Computed values

H-passivated Si(001)-2×1, band of the twist of SiH2 bonded to two Si (2 modes per cell) at the reacting site before the step H* + H* → H2(g) (with both atoms from the first of two neighbouring top atoms that aren't dimerised (SiH-H and SiH-H); each site atom also has an outer H), lateral cell size 2.4 nm² by rev-vdW-DF2 -> intensity-weighted mean harmonic frequency 581 cm^-1
a-SiO2 terminated by OH at an areal density of 4.1 nm⁻², band of the torsion of OH bonded to Si (one mode per cell) at the reacting site before the step O-H* + Hf(NEtMe)4 → O-Hf(NEtMe)3* + HNEtMe, lateral cell size 1.5 nm² by r2SCAN+rVV10 (remark: such values missed their lab check in r2SCAN+rVV10; one small patch, and a learned potential made the glass; less sure, as it couples to atoms that were held) -> harmonic frequency 504 cm^-1, harmonic frequency of the deuterated isotopologue (D replacing H) 365 cm^-1